[r2SCAN] ilmenite-type KSbO₃: εs = 7.1
[r2SCAN] KLi₆TaO₆ in R-3m: εs = 11.1
[r2SCAN+rVV10] Ba₂ZrSe₄ in P4₂/ncm: εs = 34.4
[r2SCAN] Cs₂Te₃ in Cmc2₁: εs = 9.4
[r2SCAN] KBr₂Cl in P2₁/m: εs = 31.7
[r2SCAN+rVV10] spinel MgIn₂Se₄: εs = 12.6
[HSE06] PbBiO₂Br in Cmcm: εs = 28.8
[r2SCAN+rVV10] YAgTe₂ in P-42₁m: εs = 17.3
[r2SCAN] RbCaRhH₆ in F-43m: εs = 13.9
[r2SCAN+rVV10] Zr(SCN)₂S in P1: εs = 25.3
[r2SCAN] ScAlSe₃ in C2/m: εs = 14.2
[r2SCAN] CaAlSiO₄(OH) in P2₁2₁2₁: εs = 8.7